Relaxed structures from a DFT study of these cases:
- an O vacancy with added H near the interface of amorphous HfO2 on amorphous SiO2 (model 2)
- an O vacancy near the interface of amorphous HfO2 on amorphous SiO2 (model 2)

They can include metastable forms and reference structures, such as a clean host or a free molecule. Learned potentials proposed many of the starting structures, and made any amorphous part.

A periodic cell (HHf40O149Si35, charge +3), relaxed in r2SCAN:
225
Lattice="11 0 0 0 11 0 0 0 24.807" pbc="T T T"
O 3.113 1.691 0.052
Hf 7.683 1.734 0.309
O 7.276 8.142 0.443
O 4.93 9.415 0.426
O 2.388 9.878 0.453
Hf 1.4 0.727 0.676
O 0.761 7.571 0.741
O 8.698 3.312 1.031
Hf 6.695 4.574 0.997
O 5.347 6.184 1.125
Hf 8.777 9.278 1.145
O 4.625 3.824 1.472
Hf 10.532 4.149 1.457
Hf 4.523 1.839 1.645
Hf 3.408 5.506 1.632
O 8.24 0.129 1.704
O 0.265 2.177 1.672
Hf 5.386 8.067 1.786
O 3.375 7.739 1.986
O 6.549 2.084 2.062
Hf 1.54 8.661 2.146
O 1.568 4.451 2.166
O 0.622 10.621 2.233
O 9.873 8.472 2.504
O 2.719 1.231 2.613
O 7.44 5.228 2.646
O 5.055 0.239 2.902
O 6.7 9.181 2.927
O 10.273 5.451 2.984
Hf 7.035 0.301 3.314
Hf 0.641 1.327 3.543
O 3.237 5.646 3.68
O 1.136 7.253 3.696
Hf 1.246 5.139 4.008
O 5.43 7.057 3.959
Hf 10.058 7.241 4.011
O 2.259 9.599 4.149
Hf 3.589 0.144 4.297
O 10.949 3.124 4.403
Hf 7.141 5.454 4.522
O 7.525 1.677 4.733
O 10.17 0.685 4.81
O 8.204 7.217 4.868
O 7.848 10.065 4.936
O 5.46 4.324 4.96
Hf 6.432 8.533 4.984
O 1.954 1.252 5.078
O 4.43 1.831 5.088
O 10.656 8.796 5.309
O 4.913 9.919 5.296
O 8.05 3.988 5.437
Hf 4.234 5.91 5.406
O 10.908 5.885 5.501
Hf 9.394 2.511 5.642
O 2.406 4.47 5.649
Hf 6.153 2.626 5.936
Hf 1.624 8.826 5.87
Hf 9.419 10.284 6.114
Hf 2.884 2.668 6.224
O 6.247 6.471 6.211
O 3.029 7.383 6.244
O 2.758 10.254 6.89
O 6.294 8.78 7.035
O 5.97 0.837 7.07
O 8.853 0.971 7.172
O 4.516 3.092 7.28
O 9.963 3.68 7.278
Hf 0.016 5.471 7.373
O 0.26 10.036 7.504
Hf 4.854 10.133 7.487
O 8.848 8.833 7.555
Hf 7.443 7.209 7.71
O 1.829 2.074 7.816
O 7.144 3.129 7.783
O 4.378 5.619 7.757
O 0.938 7.423 7.759
O 9.358 6.367 8.095
O 1.783 4.932 8.257
Hf 2.939 6.78 8.341
Hf 1.737 0.1 8.573
Hf 7.238 1.137 8.648
Hf 10.451 8.501 8.683
O 3.892 8.557 8.829
Hf 5.296 4.057 8.86
Hf 8.719 4.087 8.95
O 7.061 5.342 8.982
O 3.64 0.413 9.072
O 6.206 10.395 9.056
Hf 1.467 3.341 9.493
O 7.03 7.825 9.517
O 10.645 4.525 9.56
O 5.827 2.224 9.72
O 0.504 1.468 9.79
O 8.814 2.268 9.771
O 3.453 3.39 10.029
O 1.572 9.504 10.054
O 10.05 9.951 10.155
O 2.818 6.684 10.44
O 10.664 7.395 10.44
O 5.126 5.202 10.588
O 7.779 0.164 10.736
Hf 6.434 9.327 10.745
Hf 9.925 0.805 10.805
Hf 4.356 1.288 10.807
Hf 3.405 8.652 10.842
Hf 6.768 6.311 10.982
O 8.657 5.061 11.174
O 4.61 10.265 11.21
O 1.363 4.411 11.295
Hf 10.63 5.587 11.35
O 5.212 7.807 11.303
Hf 3.35 4.957 11.65
O 2.636 1.589 11.806
O 7.836 7.998 11.821
Hf 0.225 8.981 11.765
O 0.347 0.289 12.205
Si 7.234 0.606 12.228
O 5.87 1.372 12.229
H 7.977 4.117 12.437
O 2.13 9.038 12.644
O 8.643 1.406 12.683
O 0.295 7.096 12.789
Si 1.568 1.148 12.92
O 4.612 3.958 12.926
O 6.45 5.885 12.911
O 7.111 10.11 12.884
O 9.693 9.409 12.957
Si 8.204 8.851 13.143
O 7.456 3.613 13.152
O 2.585 5.868 13.287
Si 5.947 4.537 13.566
O 0.894 2.426 13.653
O 0.065 4.889 13.666
Si 1.142 6.191 13.881
Si 8.26 2.372 13.973
O 2.269 0.244 14.05
Si 2.363 9.643 14.181
Si 0.094 3.49 14.542
O 7.89 8.152 14.531
O 3.816 9.152 14.618
O 7.18 1.48 14.72
O 9.554 2.953 14.663
O 6.09 4.419 15.151
O 1.198 9.214 15.217
O 1.172 6.682 15.413
O 6.047 10.172 15.565
O 8.312 5.838 15.714
Si 6.208 0.742 15.841
O 4.724 1.387 15.898
Si 8.484 7.464 15.876
Si 4.779 9.198 15.911
O 0.703 3.879 15.957
O 9.995 7.95 15.983
O 5.279 7.701 16.201
Si 0.586 8.024 16.152
Si 7.138 4.877 16.316
O 2.667 2.598 16.919
O 7.731 3.525 16.961
O 6.941 1.039 17.243
O 7.649 7.902 17.193
O 3.974 9.708 17.204
Si 4.111 2.016 17.289
Si 1.367 3.429 17.379
O 6.316 5.654 17.448
Si 6.176 7.251 17.481
O 0.898 8.204 17.721
O 5.277 3.018 17.823
Si 6.832 2.534 17.892
O 0.169 2.658 18.166
O 1.918 4.58 18.39
O 3.907 0.946 18.476
Si 3.654 10.372 18.651
O 5.498 7.655 18.842
O 2.142 10.064 19.042
Si 0.868 9.097 19.106
O 10.603 10.111 19.215
O 7.395 2.458 19.365
O 9.594 4.377 19.522
Si 10.602 3.091 19.638
O 4.588 9.835 19.847
Si 2.079 4.472 20.024
O 8.199 10.979 20.111
Si 5.207 8.403 20.231
Si 8.191 1.553 20.433
O 9.77 1.938 20.378
O 9.07 8.528 20.433
Si 9.511 10.065 20.411
O 0.909 3.457 20.525
O 3.525 3.911 20.484
O 7.844 6.279 20.479
O 0.867 8.197 20.453
O 1.866 5.896 20.703
Si 9.066 5.249 20.791
O 6.571 8.61 21.04
O 4.255 7.461 21.123
Si 7.915 7.743 21.193
O 10.302 6.147 21.256
Si 0.739 6.85 21.35
O 5.956 4.115 21.614
O 7.457 1.925 21.822
Si 4.365 3.996 21.864
O 10.088 10.458 21.872
O 8.555 4.28 21.989
Si 7.222 3.445 22.362
O 4.161 2.544 22.63
O 3.937 5.358 22.662
Si 4.307 6.958 22.663
O 8.245 7.63 22.784
O 0.972 7.04 22.934
O 3.842 10.793 23.214
O 5.787 7.06 23.289
Si 10.055 10.846 23.428
O 3.45 8.099 23.476
Si 4.201 1.314 23.662
O 0.415 0.617 23.833
O 8.804 0.789 23.848
Si 7.249 7.115 23.944
O 6.911 3.293 23.958
Si 3.654 9.508 24.255
Si 1.004 6.411 24.435
O 9.89 9.552 24.417
O 7.684 5.718 24.566
O 5.513 1.253 24.668
O 10.916 5.214 24.692
O 2.465 5.791 24.773

A periodic cell (HHf40O149Si35, charge +3), relaxed in r2SCAN:
225
Lattice="11 0 0 0 11 0 0 0 24.807" pbc="T T T"
O 3.137 1.689 0.042
Hf 7.7 1.731 0.284
O 7.304 8.157 0.442
O 4.952 9.424 0.42
O 2.409 9.878 0.439
Hf 1.418 0.728 0.647
O 0.779 7.574 0.712
O 8.723 3.3 1.018
Hf 6.72 4.561 1.013
Hf 8.845 9.288 1.069
O 5.381 6.179 1.156
Hf 10.558 4.138 1.445
O 4.646 3.814 1.477
Hf 4.542 1.83 1.636
O 0.294 2.167 1.647
Hf 3.438 5.501 1.645
O 8.25 0.103 1.671
Hf 5.399 8.076 1.778
O 6.573 2.071 2.039
O 3.398 7.742 1.991
Hf 1.555 8.661 2.12
O 1.597 4.442 2.159
O 0.624 10.613 2.194
O 9.89 8.484 2.467
O 2.732 1.21 2.605
O 7.453 5.173 2.68
O 5.072 0.252 2.916
O 10.296 5.462 2.951
O 6.665 9.182 2.951
Hf 7.056 0.284 3.293
Hf 0.662 1.303 3.519
O 3.256 5.634 3.698
O 1.153 7.254 3.657
Hf 1.262 5.15 3.987
O 5.444 7.032 4.005
Hf 10.07 7.251 3.974
O 2.256 9.618 4.138
Hf 3.604 0.148 4.308
O 10.926 3.096 4.331
Hf 7.164 5.447 4.55
O 7.531 1.666 4.71
O 10.198 0.644 4.809
O 8.216 7.221 4.821
O 7.879 10.057 4.919
O 5.472 4.329 4.987
Hf 6.458 8.528 4.986
O 1.96 1.274 5.071
O 4.429 1.842 5.082
O 10.681 8.787 5.297
O 4.918 9.899 5.303
O 8.08 3.972 5.449
Hf 4.255 5.92 5.431
O 10.911 5.897 5.458
Hf 9.415 2.474 5.594
O 2.362 4.48 5.669
Hf 6.156 2.608 5.923
Hf 1.643 8.85 5.861
Hf 9.43 10.256 6.12
Hf 2.889 2.684 6.224
O 6.291 6.462 6.264
O 3.016 7.388 6.251
O 2.787 10.288 6.871
O 6.381 8.815 7.026
O 5.963 0.833 7.072
O 8.841 0.932 7.16
O 10.085 3.597 7.214
O 4.524 3.097 7.28
Hf 0.029 5.467 7.314
O 0.302 10.101 7.474
Hf 4.877 10.124 7.483
O 8.974 8.746 7.611
O 7.145 3.11 7.74
Hf 7.476 7.22 7.749
O 1.841 2.104 7.827
O 4.365 5.617 7.752
O 0.908 7.409 7.771
O 9.235 6.088 7.956
O 1.752 4.94 8.295
Hf 2.925 6.771 8.36
Hf 1.772 0.161 8.557
Hf 7.239 1.128 8.659
Hf 8.726 4.051 8.756
O 3.883 8.558 8.816
Hf 10.596 8.643 8.763
Hf 5.277 4.049 8.888
O 3.658 0.411 9.079
O 6.227 10.383 9.052
O 7.088 5.248 9.156
Hf 1.439 3.352 9.518
O 6.985 7.812 9.531
O 10.569 4.513 9.634
O 5.832 2.227 9.718
O 8.818 2.275 9.722
O 0.505 1.483 9.813
O 3.444 3.363 10.038
O 1.505 9.495 9.989
O 10.019 10.011 10.224
O 2.755 6.722 10.448
O 5.027 5.263 10.549
O 10.643 7.431 10.456
O 7.753 0.2 10.758
Hf 9.895 0.873 10.845
Hf 4.354 1.31 10.835
Hf 3.375 8.67 10.825
Hf 6.421 9.351 10.763
Hf 6.671 6.333 11.04
O 4.601 10.275 11.201
O 1.387 4.416 11.314
O 5.168 7.829 11.313
Hf 10.729 5.633 11.379
O 8.709 5.213 11.519
Hf 3.368 4.936 11.7
O 2.624 1.555 11.815
O 7.779 8.012 11.843
Hf 0.197 9.027 11.826
O 0.332 0.283 12.24
Si 7.224 0.64 12.266
O 5.839 1.372 12.253
H 8.365 4.673 12.265
O 2.13 9.093 12.629
O 8.622 1.457 12.687
O 0.353 7.123 12.812
Si 1.563 1.144 12.946
O 4.596 3.885 12.902
O 6.336 5.83 12.907
O 7.092 10.126 12.892
O 9.661 9.381 13.007
Si 8.158 8.855 13.169
O 2.609 5.87 13.317
O 7.357 3.576 13.377
O 0.907 2.448 13.638
Si 5.938 4.446 13.606
O 0.079 4.905 13.67
Si 1.169 6.191 13.916
Si 8.214 2.389 14.036
O 2.264 0.25 14.088
Si 2.35 9.647 14.195
Si 0.082 3.489 14.539
O 7.838 8.15 14.549
O 9.571 2.918 14.68
O 3.779 9.109 14.656
O 7.261 1.306 14.754
O 5.863 4.556 15.21
O 1.144 9.203 15.18
O 1.196 6.68 15.443
O 6.02 10.098 15.62
O 8.217 5.817 15.689
Si 6.223 0.669 15.863
O 4.747 1.351 15.883
O 0.721 3.891 15.94
Si 8.442 7.43 15.873
O 9.971 7.878 15.956
Si 4.746 9.135 15.952
Si 0.556 8.018 16.143
Si 7.024 4.876 16.3
O 5.253 7.642 16.252
O 7.634 3.478 16.84
O 2.652 2.547 16.886
O 7.644 7.884 17.206
O 3.928 9.648 17.235
O 6.91 0.996 17.286
Si 4.102 1.979 17.261
Si 1.38 3.417 17.353
O 6.34 5.63 17.541
Si 6.18 7.226 17.525
O 0.87 8.226 17.706
O 5.242 2.995 17.822
Si 6.799 2.517 17.863
O 0.165 2.674 18.145
O 1.957 4.557 18.361
O 3.9 0.917 18.456
Si 3.63 10.354 18.666
O 5.522 7.675 18.881
Si 0.842 9.108 19.096
O 2.112 10.079 19.06
O 10.572 10.115 19.179
O 7.409 2.506 19.324
O 9.598 4.407 19.506
Si 10.602 3.116 19.614
O 4.554 9.831 19.878
Si 2.092 4.474 19.995
O 8.184 0.01 20.084
Si 5.204 8.414 20.263
Si 8.186 1.587 20.396
O 9.766 1.964 20.353
O 0.846 8.208 20.443
O 9.052 8.56 20.448
Si 9.493 10.094 20.384
O 0.911 3.473 20.501
O 3.529 3.913 20.48
O 7.844 6.304 20.483
O 1.868 5.91 20.648
Si 9.068 5.271 20.78
O 4.265 7.447 21.142
O 6.56 8.631 21.088
Si 7.908 7.762 21.209
O 10.306 6.159 21.259
Si 0.75 6.851 21.328
O 5.957 4.135 21.614
O 7.456 1.946 21.794
O 10.108 10.509 21.823
Si 4.368 3.997 21.857
O 8.557 4.298 21.977
Si 7.228 3.461 22.349
O 4.176 2.539 22.616
O 3.929 5.348 22.667
Si 4.319 6.941 22.678
O 8.251 7.626 22.796
O 1.018 7.014 22.913
O 3.862 10.789 23.202
O 5.798 7.022 23.316
Si 10.093 10.874 23.381
O 3.474 8.093 23.488
Si 4.221 1.312 23.648
O 0.447 0.654 23.792
O 8.826 0.782 23.83
O 6.93 3.3 23.949
Si 7.265 7.105 23.96
Si 3.677 9.509 24.247
O 9.967 9.558 24.349
Si 1.039 6.401 24.42
O 7.72 5.724 24.603
O 5.533 1.251 24.652
O 10.957 5.199 24.681
O 2.501 5.798 24.787

A periodic cell (HHf40O149Si35, charge +3), relaxed in r2SCAN:
225
Lattice="11 0 0 0 11 0 0 0 24.807" pbc="T T T"
O 3.129 1.692 0.042
Hf 7.697 1.748 0.291
O 4.947 9.434 0.449
O 7.275 8.138 0.454
O 2.404 9.892 0.457
Hf 1.411 0.739 0.67
O 0.773 7.589 0.71
O 8.714 3.32 1.027
Hf 6.708 4.563 1.019
O 5.37 6.185 1.149
Hf 8.776 9.286 1.136
Hf 10.544 4.16 1.446
O 4.633 3.826 1.462
Hf 4.539 1.844 1.634
Hf 3.426 5.515 1.624
O 8.253 0.142 1.688
O 0.28 2.187 1.672
Hf 5.403 8.073 1.802
O 3.385 7.744 1.972
O 6.564 2.107 2.051
Hf 1.552 8.669 2.123
O 1.582 4.459 2.158
O 0.64 10.634 2.232
O 9.902 8.492 2.481
O 2.739 1.242 2.61
O 7.44 5.195 2.682
O 5.083 0.253 2.901
O 6.727 9.197 2.93
O 10.286 5.466 2.97
Hf 7.06 0.319 3.309
Hf 0.659 1.333 3.541
O 3.257 5.659 3.668
O 1.154 7.267 3.68
Hf 1.264 5.152 3.991
O 5.432 7.09 3.956
Hf 10.077 7.264 3.99
O 2.291 9.606 4.139
Hf 3.618 0.153 4.29
O 10.973 3.13 4.41
Hf 7.178 5.461 4.553
O 7.545 1.701 4.73
O 10.195 0.692 4.827
O 8.225 7.236 4.838
O 7.863 10.086 4.941
O 5.49 4.345 5
Hf 6.452 8.547 4.997
O 1.979 1.246 5.075
O 4.457 1.845 5.081
O 10.677 8.816 5.301
O 4.928 9.932 5.309
Hf 4.252 5.934 5.394
O 8.092 4.005 5.481
O 10.921 5.905 5.478
O 2.429 4.47 5.616
Hf 9.432 2.518 5.668
Hf 1.645 8.842 5.849
Hf 6.178 2.625 5.949
Hf 9.428 10.294 6.124
Hf 2.906 2.678 6.199
O 6.258 6.532 6.198
O 3.011 7.378 6.241
O 2.772 10.244 6.907
O 5.992 0.852 7.09
O 6.332 8.822 7.055
O 8.857 0.976 7.181
O 4.518 3.084 7.287
O 10.046 3.659 7.307
Hf 0.022 5.494 7.342
O 0.268 10.088 7.502
Hf 4.875 10.156 7.505
O 8.912 8.794 7.569
O 4.378 5.626 7.727
Hf 7.443 7.221 7.745
O 1.827 2.072 7.791
O 7.151 3.151 7.806
O 0.921 7.428 7.788
O 9.298 6.234 8.064
O 1.798 4.921 8.195
Hf 2.937 6.773 8.334
Hf 1.753 0.101 8.588
Hf 7.248 1.174 8.689
Hf 10.509 8.598 8.722
Hf 5.308 4.073 8.843
O 3.885 8.539 8.849
Hf 8.732 4.176 8.94
O 7.011 5.371 8.935
O 3.649 0.429 9.07
O 6.195 10.432 9.099
Hf 1.466 3.317 9.393
O 7.033 7.86 9.539
O 10.732 4.569 9.602
O 5.809 2.249 9.737
O 0.528 1.476 9.81
O 8.845 2.32 9.763
O 3.397 3.431 10.044
O 1.544 9.495 10.036
O 10.044 10.013 10.194
O 2.76 6.636 10.439
O 10.629 7.454 10.452
O 5.119 5.221 10.559
O 7.78 0.207 10.755
Hf 9.902 0.873 10.84
Hf 4.37 1.264 10.831
Hf 6.419 9.339 10.781
Hf 3.387 8.613 10.855
O 8.668 5.227 10.954
Hf 6.779 6.305 11.006
O 4.564 10.245 11.214
Hf 10.539 5.66 11.329
O 5.188 7.804 11.321
O 1.305 4.202 11.445
Hf 3.437 4.924 11.662
O 2.664 1.564 11.845
O 7.826 7.998 11.845
Hf 0.196 9.023 11.807
O 0.345 0.299 12.235
O 5.847 1.339 12.247
H 1.231 3.611 12.229
Si 7.244 0.631 12.27
O 8.636 1.442 12.698
O 2.111 9.054 12.659
O 0.255 7.104 12.801
Si 1.582 1.127 12.944
O 4.643 3.965 12.912
O 6.487 5.816 12.876
O 7.092 10.104 12.87
O 9.67 9.418 12.997
O 2.513 5.81 13.248
Si 8.18 8.853 13.169
O 7.335 3.502 13.498
O 0.944 2.512 13.563
Si 6.014 4.48 13.617
O 10.997 4.879 13.681
Si 1.096 6.175 13.88
O 2.243 0.239 14.106
Si 8.224 2.33 14.082
Si 2.337 9.628 14.215
Si 0.063 3.47 14.558
O 7.859 8.155 14.552
O 9.608 2.801 14.729
O 3.771 9.092 14.666
O 7.304 1.191 14.765
O 5.856 4.674 15.21
O 1.142 9.206 15.216
O 1.161 6.676 15.406
O 8.247 5.824 15.719
O 6.012 10.049 15.652
Si 6.234 0.618 15.874
O 4.765 1.323 15.875
O 0.747 3.869 15.932
Si 8.441 7.441 15.891
O 9.964 7.901 15.993
Si 4.73 9.096 15.971
Si 0.551 8.007 16.156
Si 7.033 4.889 16.302
O 5.229 7.601 16.275
O 7.613 3.454 16.787
O 2.658 2.518 16.88
O 7.621 7.896 17.21
O 3.904 9.615 17.245
O 6.91 0.974 17.295
Si 4.113 1.955 17.25
Si 1.395 3.397 17.356
Si 6.174 7.207 17.545
O 6.38 5.616 17.577
O 0.879 8.203 17.719
Si 6.8 2.506 17.844
O 5.242 2.981 17.809
O 0.167 2.67 18.141
O 3.913 0.897 18.447
O 1.974 4.54 18.357
Si 3.621 10.339 18.67
O 5.507 7.654 18.897
Si 0.837 9.103 19.1
O 2.098 10.086 19.061
O 10.564 10.106 19.191
O 7.428 2.514 19.298
O 9.602 4.405 19.503
Si 10.602 3.112 19.612
O 4.542 9.819 19.884
Si 2.095 4.468 19.995
O 8.181 0.01 20.086
Si 5.19 8.403 20.275
Si 8.183 1.59 20.385
O 9.767 1.961 20.352
O 0.846 8.206 20.448
Si 9.485 10.088 20.398
O 0.913 3.466 20.497
O 3.529 3.911 20.486
O 7.84 6.299 20.484
O 9.04 8.555 20.455
O 1.861 5.905 20.642
Si 9.066 5.267 20.778
O 6.548 8.621 21.095
O 4.242 7.45 21.159
Si 7.899 7.755 21.216
O 10.303 6.155 21.257
Si 0.745 6.848 21.326
O 5.953 4.145 21.618
O 7.439 1.952 21.773
O 10.086 10.492 21.848
Si 4.365 3.998 21.865
O 8.557 4.292 21.973
Si 7.223 3.461 22.345
O 4.178 2.537 22.619
O 3.918 5.345 22.676
Si 4.306 6.94 22.693
O 8.242 7.619 22.802
O 1.01 7.024 22.908
O 3.863 10.786 23.216
O 5.791 7.014 23.313
Si 10.056 10.869 23.406
O 3.472 8.094 23.514
Si 4.218 1.311 23.653
O 0.426 0.615 23.829
O 8.819 0.832 23.817
O 6.926 3.301 23.945
Si 7.255 7.097 23.964
Si 3.677 9.512 24.27
Si 1.021 6.416 24.417
O 9.864 9.576 24.394
O 7.712 5.716 24.604
O 5.53 1.257 24.66
O 10.931 5.223 24.681
O 2.477 5.798 24.772

A periodic cell (HHf40O149Si35, charge +3), relaxed in r2SCAN:
225
Lattice="11 0 0 0 11 0 0 0 24.807" pbc="T T T"
O 3.127 1.7 0.055
Hf 7.695 1.751 0.299
O 7.28 8.152 0.459
O 4.936 9.446 0.462
O 2.394 9.897 0.461
Hf 1.404 0.748 0.665
O 0.774 7.588 0.712
O 8.708 3.325 1.033
Hf 6.705 4.572 1.014
Hf 8.791 9.298 1.128
O 5.364 6.191 1.15
O 4.633 3.83 1.479
Hf 10.543 4.165 1.451
Hf 4.534 1.848 1.65
Hf 3.421 5.518 1.641
O 8.255 0.146 1.697
O 0.279 2.191 1.667
Hf 5.394 8.078 1.806
O 3.375 7.747 1.986
O 6.564 2.103 2.063
Hf 1.538 8.678 2.124
O 1.577 4.466 2.164
O 0.616 10.643 2.222
O 9.908 8.501 2.479
O 2.726 1.239 2.62
O 7.433 5.2 2.681
O 5.074 0.274 2.936
O 6.707 9.215 2.938
O 10.284 5.495 2.955
Hf 7.057 0.328 3.315
Hf 0.643 1.328 3.537
O 3.243 5.647 3.695
O 1.151 7.29 3.698
O 5.423 7.097 3.943
Hf 1.244 5.173 3.992
Hf 10.064 7.276 3.998
O 2.255 9.648 4.14
Hf 3.599 0.181 4.317
O 10.899 3.131 4.349
Hf 7.15 5.488 4.544
O 7.533 1.701 4.758
O 8.21 7.251 4.834
O 10.191 0.694 4.864
O 7.864 10.097 4.949
O 5.465 4.37 5.011
Hf 6.438 8.566 4.989
O 1.953 1.299 5.079
O 4.431 1.873 5.101
O 10.661 8.826 5.308
O 4.901 9.925 5.319
Hf 4.244 5.971 5.412
O 8.053 4.025 5.474
O 10.893 5.91 5.469
Hf 9.409 2.537 5.628
O 2.322 4.483 5.663
Hf 1.63 8.861 5.844
Hf 6.154 2.66 5.952
Hf 2.872 2.702 6.24
O 6.229 6.584 6.185
O 3.01 7.414 6.239
Hf 9.421 10.29 6.151
O 2.768 10.287 6.888
O 6.374 8.87 7.045
O 5.962 0.86 7.092
O 10.037 3.634 7.247
O 8.847 0.941 7.278
O 4.513 3.094 7.296
Hf 0.077 5.439 7.322
O 0.291 10.09 7.498
Hf 4.852 10.138 7.511
O 8.961 8.775 7.597
O 4.364 5.633 7.7
Hf 7.446 7.263 7.728
O 1.823 2.077 7.832
O 7.172 3.139 7.804
O 0.923 7.397 7.769
O 9.269 6.168 7.96
O 1.828 4.917 8.253
Hf 2.939 6.779 8.346
Hf 1.766 0.134 8.572
Hf 7.215 1.131 8.641
Hf 10.575 8.598 8.74
Hf 8.689 4.312 8.82
O 3.904 8.564 8.811
Hf 5.266 4.076 8.87
O 6.957 5.417 8.878
O 3.66 0.425 9.076
O 6.195 10.419 9.094
Hf 1.448 3.354 9.507
O 10.671 4.553 9.493
O 7.074 7.871 9.536
O 0.442 1.483 9.816
O 5.861 2.265 9.754
O 8.766 2.451 9.994
O 3.446 3.377 10.04
O 1.538 9.481 10.007
O 10.052 9.947 10.244
O 2.81 6.693 10.428
O 10.689 7.392 10.425
O 5.093 5.234 10.561
H 8.166 2.688 10.723
O 7.811 0.216 10.76
Hf 4.378 1.299 10.834
Hf 3.408 8.647 10.835
Hf 6.443 9.336 10.784
Hf 9.974 0.768 10.936
O 8.655 5.19 10.874
Hf 6.773 6.296 10.998
O 4.594 10.266 11.213
O 1.342 4.398 11.291
Hf 10.602 5.575 11.304
O 5.208 7.822 11.301
Hf 3.36 4.929 11.677
O 2.646 1.554 11.817
O 7.836 7.974 11.848
Hf 0.22 8.925 11.822
O 5.871 1.337 12.244
O 0.393 0.229 12.263
Si 7.257 0.609 12.287
O 2.139 8.992 12.637
O 8.651 1.43 12.709
O 0.247 7.045 12.798
O 4.62 3.941 12.894
O 6.487 5.792 12.859
O 7.115 10.082 12.872
Si 1.621 1.11 12.968
O 9.69 9.384 12.995
Si 8.197 8.822 13.172
O 2.545 5.84 13.284
O 7.319 3.474 13.456
Si 5.99 4.455 13.59
O 0.935 2.38 13.685
O 0.032 4.823 13.665
Si 1.098 6.124 13.887
O 2.343 0.179 14.063
Si 8.219 2.333 14.091
Si 2.377 9.573 14.191
Si 0.082 3.429 14.559
O 7.86 8.14 14.557
O 9.59 2.824 14.735
O 3.797 9.016 14.652
O 7.299 1.178 14.753
O 5.865 4.654 15.188
O 1.165 9.171 15.182
O 1.135 6.643 15.41
O 6.013 10.032 15.642
O 8.255 5.811 15.713
Si 6.231 0.602 15.866
O 4.765 1.313 15.862
O 0.733 3.868 15.945
Si 8.449 7.427 15.894
O 9.965 7.91 15.987
Si 4.744 9.062 15.963
Si 0.556 7.992 16.141
Si 7.039 4.871 16.283
O 5.253 7.575 16.282
O 7.612 3.43 16.763
O 2.659 2.515 16.874
Si 4.111 1.945 17.237
O 7.636 7.871 17.223
O 3.905 9.591 17.226
O 6.91 0.957 17.286
Si 1.394 3.391 17.354
O 6.392 5.586 17.569
Si 6.19 7.178 17.554
O 0.883 8.201 17.704
Si 6.802 2.491 17.831
O 5.244 2.965 17.801
O 0.176 2.658 18.151
O 3.913 0.878 18.427
O 1.978 4.529 18.361
Si 3.627 10.32 18.649
O 5.514 7.613 18.906
Si 0.841 9.093 19.091
O 2.11 10.066 19.056
O 10.573 10.103 19.189
O 7.435 2.506 19.284
O 9.611 4.402 19.508
Si 10.61 3.106 19.617
O 4.56 9.805 19.856
Si 2.099 4.461 19.997
O 8.187 0.008 20.08
Si 5.197 8.391 20.268
Si 8.185 1.588 20.379
O 9.768 1.96 20.358
O 0.845 8.196 20.44
Si 9.492 10.088 20.393
O 0.919 3.461 20.506
O 3.535 3.91 20.493
O 7.85 6.296 20.489
O 9.05 8.554 20.456
O 1.866 5.899 20.643
Si 9.074 5.263 20.782
O 6.554 8.615 21.088
O 4.24 7.46 21.165
Si 7.907 7.754 21.216
O 10.308 6.15 21.269
Si 0.752 6.843 21.326
O 5.956 4.15 21.624
O 7.436 1.952 21.765
O 10.088 10.499 21.845
Si 4.369 4.005 21.872
O 8.562 4.288 21.977
Si 7.226 3.46 22.345
O 4.181 2.547 22.634
O 3.923 5.354 22.682
Si 4.306 6.951 22.699
O 8.245 7.628 22.805
O 1.021 7.021 22.909
O 3.86 10.797 23.226
O 5.791 7.032 23.321
Si 10.057 10.877 23.401
O 3.47 8.102 23.522
Si 4.217 1.321 23.665
O 0.422 0.634 23.823
O 8.81 0.825 23.823
O 6.928 3.301 23.946
Si 7.255 7.112 23.967
Si 3.671 9.521 24.277
Si 1.027 6.414 24.419
O 9.883 9.581 24.389
O 7.708 5.727 24.605
O 5.527 1.264 24.675
O 10.937 5.22 24.682
O 2.483 5.798 24.784
